Calculated properties

With r²SCAN, we obtain for Ba1 Cu4 Si2 [I4/mcm] a CIE L* of 69, a CIELAB a* (+ red, − green) of -1, a CIELAB b* of -4 and a colour coordinate C* (CIELAB) of 4. Calculations on Al1 Ga1 Mg14 [Amm2] with r²SCAN yield a shear modulus of 19.4 GPa, a Young's modulus of 50.4 GPa, a Poisson ratio of 0.30, a D_calc of 2.10 g/cm3, a bulk modulus of 42.7 GPa and a universal elastic anisotropy (AU) of 0.15.